According to r2SCAN+U, GaMnCsF6 (Imma, #74) has an electron effective mass m* of 0.52 m₀. At the r2SCAN level, NaCuF3 (P21/c) shows an electron effective mass m* of 6.60 m₀. According to r2SCAN+U, Na2MnPO4F (P2_1/c, #14) has an electron effective mass m* of 0.51 m₀. According to r2SCAN, tetragonal Cu3YBa2O6 has an electron effective mass m* of 0.98 m₀. At the r2SCAN+rVV10 level, RbSiAsS4 (P2_1/m, #11) shows an electron effective mass m* of 0.61 m₀. According to r2SCAN+rVV10, C18H17BrO2S (P-1) has an electron effective mass m* of 12.00 m₀. At the r2SCAN level, BaCF (C2/m, #12) shows an electron effective mass m* of 0.91 m₀. According to r2SCAN, PmCeNa2S4 (P2/m, #10) has an electron effective mass m* of 0.86 m₀. According to r2SCAN+U+rVV10, FePbCl5 (C2/c, #15) has an electron effective mass m* of 45.00 m₀. According to r2SCAN+rVV10, GaK2RbAs2 (Ibam, #72) has an electron effective mass m* of 0.16 m₀. According to r2SCAN, ordered K2ZnSn0.5Si0.5 (Amm2, #38) has an electron effective mass m* of 0.79 m₀. At the r2SCAN level, zircon-type VLuO4 shows an electron effective mass m* of 1.20 m₀. According to r2SCAN+U, V2P3O10 (P2_1/m, #11) has an electron effective mass m* of 5.40 m₀. At the r2SCAN level, SrRu2O6 (P63/mcm) shows an electron effective mass m* of 4.70 m₀. At the r2SCAN level, Ba2PrOsO6 (Fm-3m) shows an electron effective mass m* of 0.71 m₀. At the r2SCAN+U level, Tutton salt Rb2Ni(SeO4)2·6H2O shows an electron effective mass m* of 0.62 m₀.